compound; space group; system; theory; remark; result
hexagonal ZnO; P6_3mc, No. 186; In on Zn's site at the prismatic stacking fault on (11-20), shift vector 1/2[1-101], supercell charge +1; DFT-r2SCAN; not checked against measurements; E_seg at the site nearest the fault plane, negative for binding -0.037 eV
Y,Ta-codoped polar orthorhombic ZrO2 (Pca2₁) with 3.12% Y and 3.12% Ta on the cation sites; -; fully relaxed (zero stress), one Zr30YTaO64 SQS realization, single ferroelectric domain, Voigt axes 1 ∥ long lattice vector and 3 ∥ P counted from fluorite; DFT-r2SCAN; not checked against measurements; "piezoelectric stress coefficient e33 -1.52 C/m²; piezoelectric stress coefficient e31 -2.07 C/m²; piezoelectric stress coefficient e32 -1.90 C/m²; piezoelectric stress coefficient e15 -0.32 C/m²; piezoelectric stress coefficient e24 0.75 C/m²"
the gas-phase ion-pair formation e⁻ + ClOF → ClF⁺ + O⁻ + e⁻; -; -; r²SCAN-D4//ωB97X-D3(BJ); not checked against measurements; thermochemical reaction threshold ΔE(0 K) 12.95 eV
intermediate in the aqueous cleavage of the Si-H bond of Si(OSiH3)3-H (a cluster model of silicon's native oxide) by two HF; -; "3 further explicit waters, etchant at 1 mol/L, its parts already together, associative path; at this point: adduct"; ωB97M-V/SMD//B3LYP-D4; -; "Wiberg bond order (WBO) of the silicon–hydrogen bond to the leaving group 0.83; IAO partial charge of the central Si 1.65 e; partial charge on the leaving hydrogen from intrinsic atomic orbital analysis -0.22 e; WBI(Si–F, new bond) 0.45"
Si4O5N2/Si(001) stack; -; "Si atom (bonded to 4 Si at 2.35 to 2.44 Å; 3.8 Å from the defect's centre; 3.2 Å into the Si from the interface) at a Si vacancy (charge 0; 0.6 Å into the Si from the interface) in a stack"; PBEsol ΔSCF on HSE06 geometries; "atoms' shifts narrowly missed their lab check; one small model of the interface; atoms move off their sites; the frozen core made Si's shifts 12% too large in test molecules"; "Si 2p core-level shift relative to the same atom in the defect-free structure -0.04 eV; Si 2p initial-state shift referenced to the same atom without the defect 0.03 eV; final-state relaxation contribution to the Si 2p BE shift vs. the same atom with no defect -0.07 eV"
β-Si3N4(0001) surface with 6.0 NH2 and 6.0 NH groups per nm²; -; "surface N atom (bonded to 2 Si, and to Al of the adsorbate; 1.4 Å below the adsorbate-free surface's top heavy atom) beside the adsorbed product of the step N-AlMe(OiPr)* + NH3 → N-Al(NH2)(OiPr)* + CH4 (earlier: AlMe2(OiPr) monomer binds at N-H and loses Me as CH4), coverage 0.67 × 10¹⁴ cm⁻²"; r²SCAN on r²SCAN+rVV10 geometries; the product may have lower forms; "Bader charge on N in the ground state -2.31 e; final-state Bader charge of N, including the core-hole charge -1.71 e"
bare Cu2O(111); -; ordered monolayer of the thiol C11H25NS (R-SH → RS* + H*, R = 11-aminoundecyl, H* on a surface anion), 3.23 molecules per nm², 1 per cell; optB88-vdW on rev-vdW-DF2 geometries; "this kind of calculation missed its lab check; such changes were mostly too negative; a non-stoichiometric surface may be more stable; includes a rearrangement of the surface"; Φ_coated − Φ_uncoated (step in E_vac at zero band bending) -1.11 eV
cubic Mo; Im-3m, No. 229; step along [1-10] on the (110) surface, unreconstructed, monatomic step, from vicinal (3 3 -2), terrace width 4.7 Å; DFT-PBEsol; such dipoles came out smaller than the few measured ones; step-induced dipole moment μ per edge repeat (μ > 0 lowers the work function) 0.364 D
hydrogenated a-SiCN containing 39 atom % H (Si36N22C28H54 supercell); -; reaction Si-CH3 + HBr → Si-Br + CH4 of one molecule with one Si-CH3 bond, pre-reaction complex at one representative 1.86 Å Si–C bond, attacked Si coordinated by 2 N and 2 C, leaving C by 3 H and 1 Si at 110°, 110° and 113° to that bond; r²SCAN+rVV10; the glass is a bond-switching model; "separation between the Si under attack and the departing C 1.86 angstrom; distance of the molecule's bromine atom from the attacked silicon atom 4.57 angstrom; Br–H distance (Br from the molecule, H the transferred atom) 1.46 angstrom; distance between the leaving C and the transferred H 3.03 angstrom"
gaseous SiMe(CF3); -; name: methyl(trifluoromethyl)silicon; B2GP-PLYP-D3(BJ)//ωB97X-D3(BJ); not checked against measurements; "vertical ionization energy 9.33 eV; adiabatic ionisation energy 8.80 eV; vertical electron affinity (VEA) 1.16 eV; E(neutral) − E(anion) at the anion's equilibrium geometry 1.47 eV"
initially bare Al(111), after adsorbing 4.8 N per nm²; -; 0.83 nm² cell; r²SCAN+rVV10; "a rebuilt layer, which a real surface needn't reach; this method missed its lab check on level shifts"; "work function Φ 4.08 eV; Φ(modified) − Φ(unmodified) -0.10 eV"
low-density a-InGaZnO4 (ρ = 5.24 g/cm³); -; "Zn atom (bonded to 4 O; 2.49 Å from the defect) at interstitial H (charge -1; as a hydroxyl; nearest metals Zn at 2.5 Å, Ga at 2.7 Å, In at 2.9 Å, Ga at 3.3 Å and Ga at 3.6 Å)"; DFT-r2SCAN; "such values missed their lab check; a learned potential made the glass; metals trap two of the electrons, and in HSE06 such forms are almost never as stable as charge +1; includes a lasting rearrangement of the glass"; "⁶⁷Zn quadrupolar coupling constant C_Q 24.2 MHz; ηQ 0.01"
amorphous In-Ga-Zn oxide (In:Ga:Zn = 1:3:6); -; O atom (bonded to 4 Zn at 1.94 to 2.02 Å), defect-free, quenched sample 4; r²SCAN with semicore states; "such values missed their lab check; a learned potential made the glass"; oxygen-17 quadrupolar coupling C_Q -2.20 MHz
model SiOCH: methylated a-SiO2, 2.8 Si-CH3 nm⁻², 1.4 OH nm⁻²; -; reaction O-H* + Hf(MeCp)2Me(OMe) → O-Hf(MeCp)2(OMe)* + CH4 (Hf(MeCp)2Me(OMe) = methoxo(methyl)bis(methylcyclopentadienyl)hafnium), cell footprint 1.45 nm²; ωB97M-V//r²SCAN+rVV10; "not checked against measurements; one patch of a glass that a learned potential made; the slab may have a lower form"; "ΔEr for forming the adsorbed products from the non-interacting reactants -2.74 eV; overall reaction energy, separated reactants to separated products -2.54 eV; gaseous product desorption energy 0.20 eV"
a-TiO2 (4.1 OH/nm²); -; "HfCl4 adsorbed on a full inhibitor layer of acetylacetone (enol) (bound by Hacac + OH* → C5H7O2* + H2O; 2.0 per nm²), cell footprint 1.46 nm²"; rev-vdW-DF2//r²SCAN+rVV10; "not checked against measurements; one patch of a glass that a learned potential made"; molecular ΔE_ads (negative for binding) -1.61 eV
Mn substituting for Sc at the Σ5 (310)[001] symmetric tilt grain boundary in L12 Al3Sc; -; one solute atom per 1.06 nm²; DFT-PBEsol; not checked against measurements; free-surface minus interface segregation energy per solute atom (Rice-Wang, negative = embrittling), with the most stable site on either fracture surface -0.10 eV